Calculated properties

At the r2SCAN+rVV10 level, AgCl4Cs2Cu (Fddd, No. 70) shows a distance to the next valence band of 0.00 eV.
At the r2SCAN level, Mg2Pd8Pt3 (P-1) shows a field gradient Vzz (Mg) of 0.12 ×10²¹ V/m², a field gradient's asymmetry (Mg) of 0.83, a quadrupole coupling size (Mg) of 0.570 MHz and a highest NQR line (Mg) of 0.155 MHz.
At the r2SCAN level, CuNiRhTi (F-43m, No. 216) shows an elastic constant (C11) of 202 GPa, an elastic constant (C12) of 204 GPa and an elastic constant (C44) of 99.8 GPa.
At the r2SCAN level, BaCuSn (C2/m) shows a states at Fermi level with spin-orbit coupling of 0.65 per eV per atom.